bare Cu(111) surface, HfCl4 adsorbed on a full inhibitor layer of p-toluidine (bound by toluidine → C7H8N* + ½ H2; 4.0 per nm²), less one molecule per cell,, supercell area 1.48 nm², p_gas = 10 Pa
functional: transition-state theory on rev-vdW-DF2//r2SCAN+rVV10
remark: not checked against measurements; it binds more strongly between the inhibitors; with estimated vibrations
log10 of the equilibrium fractional coverage of the molecular (non-dissociated) precursor state at 250 °C, ignoring its reactions: -9.3

(2×2) oxygen-covered Ru(0001) surface (¼ ML in threefold hcp sites), tricarbonyl(trimethylenemethane)ruthenium adsorbed on a full inhibitor layer of (dimethylamino)trimethylsilane (bound by SiMe3(NMe2) → SiC3H9* + C2H6N*; 1.1 per nm²), supercell area 1.76 nm², p_gas = 10 Pa
functional: transition-state theory on optB88-vdW//r2SCAN+rVV10
remark: not checked against measurements; the inhibitors move aside, over an unknown barrier; with estimated vibrations
log10 of the equilibrium fractional coverage of the molecular (non-dissociated) precursor state at 250 °C, ignoring its reactions: -3.2

chlorinated (1̄11) surface of monoclinic HfO₂ with terminal and bridging Cl coverages of 2.3 and 6.9 nm⁻², respectively, tricarbonyl(2,3-dimethylbutadiene)ruthenium adsorbed, supercell area 1.31 nm², p_gas = 10 Pa
functional: transition-state theory on optB88-vdW//r2SCAN+rVV10
remark: not checked against measurements; includes the strain of a crowded layer
log10 of the equilibrium fractional coverage of the molecular (non-dissociated) precursor state at 250 °C, ignoring its reactions: -7.8

bare W(110) surface, bis(ethylcyclopentadienyl)ruthenium adsorbed on a full inhibitor layer of butanethiol (bound by BuSH → C4H9S* + ½ H2; 6.1 per nm²), supercell area 1.48 nm², p_gas = 10 Pa
functional: transition-state theory on r2SCAN+rVV10
remark: not checked against measurements; with estimated vibrations
log10 of the equilibrium fractional coverage of the molecular (non-dissociated) precursor state at 250 °C, ignoring its reactions: -10.8

amorphous SiO₂ surface with an OH density of 4.1 nm⁻², bis(ethylcyclopentadienyl)ruthenium adsorbed on a full inhibitor layer of benzoic acid (bound by PhCOOH + OH* → C7H5O2* + H2O; 3.4 per nm²), less one molecule per cell,, supercell area 1.45 nm², p_gas = 10 Pa
functional: transition-state theory on rev-vdW-DF2//r2SCAN+rVV10
remark: not checked against measurements; one patch of a glass that a learned potential made; the slab has a lower form; with estimated vibrations
log10 of the equilibrium fractional coverage of the molecular (non-dissociated) precursor state at 250 °C, ignoring its reactions: -4.3

(111)-oriented TiN terminated by a full monolayer of fluorine instead of the next plane of nitrogen, MoCl5 adsorbed, supercell area 0.93 nm², p_gas = 10 Pa
functional: transition-state theory on optB88-vdW//r2SCAN+rVV10
remark: not checked against measurements
log10 of the equilibrium fractional coverage of the molecular (non-dissociated) precursor state at 250 °C, ignoring its reactions: -6.6

amorphous Al₂O₃ surface with an OH density of 7.2 nm⁻², H2O adsorbed on a full inhibitor layer of butylphosphonic acid (bound by BuPO3H2 + OH* → PC4H10O3* + H2O; 5.4 per nm²), supercell area 1.11 nm², p_gas = 10 Pa
functional: transition-state theory on ωB97M-V//r2SCAN+rVV10
remark: r2SCAN+rVV10 missed its lab check on layers' densities and losses; one patch of a glass that a learned potential made; the reference surface relaxed to a lower form; the slab has a lower form
log10 of the equilibrium fractional coverage of the molecular (non-dissociated) precursor state at 250 °C, ignoring its reactions: -8.1